Al₂B₅N₅As₂ (space group R3m, #160), P at the N position (site 4 of 5), 5% P substitution by r2SCAN+rVV10 -> density of states within about 0.4 eV of the Fermi level 0.072 states/eV per atom
dihafnium sulfide (space group P6₃/mmc, #194), Sr at the Hf position, 1 out of 16 by rSCAN -> density of states within about 0.4 eV of the Fermi level 0.324 states/eV per atom
Ca₂Pt₂Sn (space group C2/m, #12), In at the Sn position, 1 out of 6 by r2SCAN+D3(BJ) -> density of states within about 0.4 eV of the Fermi level 0.436 states/eV per atom
Ba₂ZrFeO₆ (space group I4/mmm, #139) by HSE06 -> density of states within about 0.4 eV of the Fermi level 0.134 states/eV per atom, spin polarisation near the Fermi level 99.75 %, largest spin moment on one atom 3.759 μB